PBE predicts that a neutral Ru vacancy in BaCuRuAs2 (I-4m2) (25-atom cell) has a mean outward shift of the defect site's first shell of neighbours of 0.041 Å and a largest shift of a host atom of 0.073 Å.
SevenNet-0 (machine-learned potential) gives an indium dopant on a tin site in Nb$_2$CSn MAX phase (1 in 8) a substitution energy of 0.00 eV.
PBEsol gives the (11-20) surface of AlCu (R-3m) (9.6 Å film) a density of states within about 0.2 eV of the Fermi level of 0.375 states/eV per atom.
PBEsol gives a zirconium dopant on a tantalum site in tantalum pentoxide (Ta$_2$O$_5$) (Pbam, no. 55) (1 in 8) a lattice constant a of 5.884 Å, a lattice constant b of 11.97 Å, a lattice constant c of 3.648 Å, a mean distance from the doped site to its 5 nearest neighbours of 2.020 Å and a change in volume per atom of 5.600 %.